Simulation summary

Sc5Ge3 in Fmmm, neutral Sc vacancy (11-fold site), 32-atom cell | HSE | N(E) within ~0.4 eV of EF 0.573 states/eV per atom
BaSrZn2SiSn in P3m1 | r²SCAN | N(E) within ~0.4 eV of EF 0.266 states/eV per atom
Sr2ZnS3 in Pnma, As_S defect (site 2 of 3), on 1 of 24 sublattice sites | DD-r2SCANH | calculated electronic gap between occupied and empty levels 1.791 eV | total magnetization of the cell 1 Bohr magnetons | largest local spin magnetic moment μ_spin 0.406 Bohr magnetons
Co2CuAg4Al in P4mm | r²SCAN | mean atomic volume 14.6 Å³ per atom
HfTa3V4C8 in Pm, neutral Hf-on-Ta antisite (site 1 of 3), 32-atom cell, from the pure elements | GGA-PBEsol | formation enthalpy -0.48 eV
BaZnAl3 in I4mm, V_Zn^× defect, pure-element reservoirs, 45-atom supercell | r²SCAN | formation enthalpy 1.48 eV
(1 0 1)-oriented Sc3RhCo2 surface in P4/mmm, 11.8 Å thick layer | r²SCAN | total magnetic moment per atom 0.19 Bohr magnetons per atom
GeSi3 in P-4m2, V_Ge^× defect (site 1 of 2), 48-atom cell, Si-rich growth conditions | HSE (remark: doubtful: it includes the strain energy of another functional's geometry) | formation enthalpy 3.34 eV
tavorite-type FeSO4F in C2/c, Sn_Fe defect, on 1 of 4 sublattice sites | HLE16 (remark: not the ground state) | total magnetization of the cell 14 Bohr magnetons | largest local spin magnetic moment μ_spin 4.045 Bohr magnetons
Ba2Sr2Cu in P4/mmm, Cu_i^× defect, cell size N_atoms = 30 | vdW-DF3-opt1 | N(E) within ~0.4 eV of EF 1.082 states/eV per atom
Zr5AgSn3 in P63/mcm | PET-MAD-S 1.6 (machine-learned potential) | incompressibility 99 GPa
IrGe4 in P3121 | HSE | N(E) within ~0.4 eV of EF 0.173 states/eV per atom
Cs2UO4 in I4/mmm, Nb_U defect, on 1 of 5 sublattice sites | DD-r2SCANH (remark: doubtful: the run may have ended in a false, metastable or unconverged electronic or spin state) | calculated maximum gap around the Fermi energy 3.869 eV | calculated electronic gap between occupied and empty levels 0.000 eV | largest local spin magnetic moment μ_spin 0.213 Bohr magnetons
TaRhNi2 in P4/mmm | r²SCAN | cell length a 3.694 Å | cell length c 3.773 Å | crystallographic density Dx 12.94 g cm⁻³ | avg. NN distance rNN 2.612 Å | average distance from Ta to its 12 nearest neighbors 2.631 Å
Sn4Zn4Te5Se3 in Cmm2 | vdW-DF3-opt2 | N(E) within ~0.4 eV of EF 0.132 states/eV per atom
Sr3PbCu2O6 in C2 | GGA-PBEsol (remark: doubtful: the cell and its end members may not have kept one structure) | excess enthalpy over a mechanical mixture of Immm Sr2CuO3 and Immm Pb2CuO3 -11.34 meV per atom
Au in Im-3m | r²SCAN | N(E) within ~0.4 eV of EF 0.261 states/eV per atom
Li2CdSb, (110) film, about 7 Å thick, with Zn for the outermost Cd | r²SCAN | work function φ 3.88 eV
YCuO3 in Pnma | GGA-PBEsol | enthalpy of formation -2.11 eV per atom
FePd3 in R-3m, (11-20) surface, 5.4 Å film | LDA | N(E) within ~0.2 eV of EF 1.189 states/eV per atom | spin polarisation near the Fermi level -30.73 % | largest local spin magnetic moment μ_spin 3.272 Bohr magnetons
Ti4SnSiN2 in P-6m2, C_N defect, on 1 of 8 sublattice sites | LDA (remark: doubtful: it includes the strain energy of another functional's geometry) | energy of substitution 2.20 eV
IrPS3Se in C2/m, sheet, 1 layer | HISS+SOC | conduction band minimum below the vacuum level 3.66 eV
Rb2Na2Pb4Sb3As in Cm | r²SCAN (remark: doubtful) | average electron effective mass 0.25 m₀
TaVGe in Pnma, Zr_V defect, 12.5% Zr doping | HSE | N(E) within ~0.4 eV of EF 0.293 states/eV per atom
Rh3CuGa4 in C2/m | r²SCAN | cell length a 5.712 Å | b-axis lattice constant 5.709 Å | cell length c 7.259 Å
SrCu2SiS4 in I-42m, (100) surface, 9.2 Å film | LDA | valence band maximum below the vacuum level 5.06 eV
Sc3RhGa2 in P4/mmm, (110) surface, 7.0 Å film | optB88-vdW | work function φ 3.64 eV
MnAu2Ag in I-4m2 | HSE (remark: doubtful: it includes the strain energy of another functional's geometry) | enthalpy of formation -0.23 eV per atom
1T-TiS2, Ca_Ti defect, on 1 of 9 sublattice sites | rVV10 | energy of substitution 1.59 eV
ZrMoSe4 in Cm, freestanding sheet, 1-layer-thick film | optPBE-vdW | calculated electronic band gap 0.29 eV
(1 1 0)-oriented Zr3NbCu2 surface in P4/mmm, 9.3 Å thick layer | HSE12s | N(E) within ~0.2 eV of EF 0.958 states/eV per atom
PdAuAg6 in P-6m2, Au_Ag^× defect (site 1 of 2), cell size N_atoms = 24 | r2SCAN+SOC | N(E) within ~0.4 eV of EF 0.272 states/eV per atom